Calculated properties

near-interface N_O in an a-HfO2/a-InGa3Zn2O8 stack, 2.3 Å into the amorphous InGa3Zn2O8 from interface 1, at a site bonded to 2 Ga + 1 In; HSE (remark: one site in one model; a metastable level; the glass itself may hold the carrier; includes a wider rearrangement of the stack; not converged with the cell's size; this method missed its lab check; includes rebonding); ε_vert(+1→+2) − E_VBM(a-InGa3Zn2O8): 0.33 eV; reorganization energy in the final charge state, q = +1 → +2: 1.74 eV; 1D configuration coordinate offset ΔQ, charge states +2/+1: 25.4 amu^½ Å